According to PET-OMAD-S (machine-learned potential), TaTiMoPt (I4/mmm, tetragonal) has a heat of formation of -0.53 eV/atom.
At the HSE06 level, the Mo_Ag defect in hcp silver (P63/mmc, hexagonal) (1 in 36) shows an energy of substitution of 2.34 eV.
According to r2SCAN, the C_N defect (site 3 of 3) in AlB3N3As (Pm, monoclinic) (1 in 12) has a D(E) averaged from about 0.4 eV below to about 0.4 eV above E_F of 0.092 states/eV per atom.
At the r2SCAN level, the Mg_Pd⁰ defect in Mg10LaPd2 (P-1, triclinic) (26-atom cell, from the pure elements) shows an energy of formation of 1.34 eV.